DFT results

At the GGA-PBEsol level, gadolinium yttrium nitride (GdY$_{2}$N$_{3}$) (space group No. 164) shows a mean atomic volume of 15 Å³ per atom.

At the r²SCAN level, the Ag-Cu-Al compound Ag$_{2}$CuAl (space group No. 15) shows a mean atomic volume of 15 Å³ per atom.

According to GGA-PBEsol, TiNb7N8 (space group P2/m) has a mean atomic volume of 10 Å³ per atom.

At the BLYP+D3 level, ordered SnBr$_{0.5}$I$_{1.5}$ (space group No. 156) shows a mean atomic volume of 42 Å³ per atom.